DFT results

Compound & Symmetry & System & Functional & Result \\
\hline
CuPt-ordered InGaAs2 & R3m & neutral In vacancy, 28-atom cell & r²SCAN & average outward displacement of the defect's nearest neighbors -0.296 angstrom; largest displacement magnitude among host-lattice atoms 0.428 angstrom \\
TiSnO4 & Pmn21 & neutral Sn vacancy, 24-atom cell & PBEsol & average outward displacement of the defect's nearest neighbors 0.132 angstrom; largest displacement magnitude among host-lattice atoms 0.317 angstrom \\
NbTiS4 (niobium titanium sulfide) & P-6m2 & V_S^0 center (next to 3 Ti), 24-atom cell & r2SCAN+D3(BJ) & average outward displacement of the defect's nearest neighbors 0.270 angstrom \\
In2Al5P6As & Cm & V_Al^0 center (site 5 of 5), 42-atom cell & PBEsol & average outward displacement of the defect's nearest neighbors -0.634 angstrom; largest displacement magnitude among host-lattice atoms 2.192 angstrom \\
Ti2Si3C5 & R3m & V_Ti^0 center (site 1 of 2), 40-atom cell & PBEsol & average outward displacement of the defect's nearest neighbors 0.080 angstrom; largest displacement magnitude among host-lattice atoms 0.183 angstrom \\
rock-salt HfC & Fm-3m & neutral Hf vacancy, 32-atom cell & LDA & average outward displacement of the defect's nearest neighbors 0.091 angstrom; largest displacement magnitude among host-lattice atoms 0.091 angstrom \\
Cu5AuSn2 intermetallic & Amm2 & Sn_Cu^0 center (site 3 of 3), 32-atom cell & r²SCAN & average outward displacement of the defect's nearest neighbors 0.100 angstrom; largest displacement magnitude among host-lattice atoms 0.464 angstrom \\
brunogeierite (GeFe2O4) & - & V_Fe^0 center, 28-atom cell & PBEsol & average outward displacement of the defect's nearest neighbors 0.092 angstrom; largest displacement magnitude among host-lattice atoms 0.188 angstrom \\